compound	space group	case	functional	remark	substitution energy [eV]
ferroferric oxide	I4_1/amd, no. 141	Ni_Fe (4-fold site), 1 out of 12	DFT (PBEsol)	not the ground state	0.41
Ca1 Mn1 Si1	P4/nmm, no. 129	Ge_Si, 1 out of 8	DFT (PBE)	-	0.05
B20 CoGe	P213	Ga substituting for Ge, 1 in 16	DFT (PBE)	doubtful: it includes the strain energy of another functional's geometry	-0.20
Na2Mn3O7	P-1	N substituting for O (site 5 of 7), 1 in 14	DFT (PBEsol)	-	3.58
S1 Se1 Sn1	P3m1, no. 156	Cl_S (site 1 of 2), 1 out of 8	PET-OMat-S+D3(BJ) (machine-learned potential)	-	-0.55
2H-elemental silver	-	B_Ag, 1 out of 36	DFT (PBEsol)	doubtful	2.83
YScInN3	Imm2	Ba substituting for Y, 1 in 5	DFT (PBEsol)	-	5.76
Ge1 Si1	R-3m, no. 166	C_Ge, 1 out of 14	MACE-MPA-0 (machine-learned potential)	-	1.84
KAg2SbS4	I-42m	Cd substituting for Ag, 1 in 8	DFT (PBE)	-	-0.17
Hf1 N2 Ti1	P4/mmm, no. 123	Zr_Hf, 1 out of 8	MACE-MPA-0 (machine-learned potential)	-	0.37
Mg1 O2 Zn1	P-6m2, no. 187	Cl_O (next to 3 Mg and 2 Zn), 1 out of 16	DFT (PBE)	-	4.07
Al1 As1 In1 P1	R3m, no. 160	Sn_In, 1 out of 7	SevenNet-l3i5 (machine-learned potential)	-	0.41